DFT results

Crystal	Space group	Theory	Result
O₂₀SbV₇	P1	derived from perturbation theory for the dielectric response (r²SCAN)	highest principal index of refraction 2.51; maximum principal value of the vanadium Born effective charge tensor 10.59 e
AlBa₂SbTe₅	Pnma	derived from perturbation theory for the dielectric response (r²SCAN)	highest principal index of refraction 2.92; average transverse effective charge of antimony 2.95 e
Sb2S3	R-3m	derived from perturbation theory for the dielectric response (r²SCAN)	highest principal index of refraction 4.35; average transverse effective charge of antimony 5.44 e
O₈V₂W	Pmmn	derived from perturbation theory for the dielectric response (r²SCAN)	highest principal index of refraction 2.55; maximum principal value of the vanadium Born effective charge tensor 7.06 e